Computed values

[HSE06 hybrid DFT] trigonal C2P2Ti3V (P3m1): computed band-gap energy = 0.00 eV
[v2-sregTM] monoclinic Cd2Hg4S3Se3 (Cm): computed band-gap energy = 0.00 eV
[HSE06 hybrid DFT] NaAu3Co4O8 (Imm2): computed band-gap energy = 1.38 eV
[HSE06 hybrid DFT] monoclinic O4SrTe (C2/c), (001) face, 6.2 Å film: computed band-gap energy = 2.86 eV
[HSE06 hybrid DFT] PdSeI2 (P-1), (100) surface, 12.3 Å film: computed band-gap energy = 0.67 eV
[AM05] orthorhombic ordered Mg0.5Hg0.5S (Pna21), (010) face, 8.1 Å film: computed band-gap energy = 2.24 eV
[MVS] Au3Sn4, slab cut parallel to the (100) plane, about 8 Å thick (on the ordered crystal's own axes), with Bi for the outermost Sn: computed band-gap energy = 0.00 eV
[HSE06 hybrid DFT] tetragonal CoPt4 (I4/m), (110) face, 4.3 Å film: computed band-gap energy = 0.00 eV
[HSE06 hybrid DFT] monoclinic Co2NbSi2Ti (Cm): computed band-gap energy = 0.00 eV
[HSE03] rhombohedral At3Sb (R-3), 2D form, 2 layers: computed band-gap energy = 1.90 eV
[HSE06 hybrid DFT] Ti6Ga2O (Fm-3m), (111) surface, 18.5 Å film: computed band-gap energy = 0.00 eV
[HSE06 hybrid DFT] orthorhombic BeGeP2 (Fdd2): computed band-gap energy = 1.64 eV
[HSE06 hybrid DFT] tetragonal AgAuZr6 (I4/mmm), (100) face, 4.5 Å film: computed band-gap energy = 0.00 eV
[DFT-LDA] orthorhombic OSeSr2 (Cmcm): computed band-gap energy = 1.67 eV
[HSE06 hybrid DFT] Pt2GeSn (Pmmn), (100) surface, 11.9 Å film: computed band-gap energy = 0.00 eV
[TM] marrite (AgAsPbS3): computed band-gap energy = 1.35 eV
[HSE06 hybrid DFT] tetragonal GePdPt (P4/nmm), (100) face, 7.7 Å film: computed band-gap energy = 0.00 eV
[optB86b-vdW] SnPtS2Se2 (Cm), sheet, 2 layers: computed band-gap energy = 0.51 eV
[HSE06 hybrid DFT] monoclinic ordered In0.5Ga0.5S0.5Se0.5 (P2/m), (100) face, 14.2 Å film: computed band-gap energy = 0.00 eV
[HISS] tetragonal Fe4Pt5V (P4/mmm): computed band-gap energy = 0.00 eV
[r²SCAN+D3(BJ)-ATM] monoclinic BiSb3Se4Te2 (Cm), 2D form, 2 layers: computed band-gap energy = 0.88 eV
[MS-PBEl] cubic BaTe (Pm-3m): computed band-gap energy = 1.20 eV
[HISS] Pd8ZnIn2, (110) film, about 12 Å thick (on the ordered crystal's own axes): computed band-gap energy = 0.00 eV
[BLYP] LaZnSi (P63/mmc), (11-20) surface, 6.3 Å film: computed band-gap energy = 0.00 eV
[HISS] tetragonal As2Fe4Sc (P42/mnm), (001) face, 9.3 Å film: computed band-gap energy = 0.00 eV
[HSE06 hybrid DFT] TiMnPtAl (F-43m), (110) surface, 8.5 Å film (remark: doubtful): computed band-gap energy = 0.65 eV
[HSE12s] SrAuIn (Pnma), (100) surface, 7.7 Å film: computed band-gap energy = 0.00 eV
[optB88-vdW] orthorhombic MoTi3 (Imma): computed band-gap energy = 0.00 eV
[HSE06 hybrid DFT] TiMn2Ga5 (I4/mmm), (100) surface, 9.5 Å film: computed band-gap energy = 0.00 eV
[vdW-DF-cx] monoclinic Cs2NaO4V (P21/m), (010) face, 9.2 Å film: computed band-gap energy = 3.61 eV
[DFT-LDA] CuNbRu2Ta2, slab cut parallel to the (110) plane, about 8 Å thick, with Ir for the outermost Ru: computed band-gap energy = 0.00 eV
[SG4] monoclinic Ag4Pt7 (C2/m), (001) face, 13.4 Å film: computed band-gap energy = 0.00 eV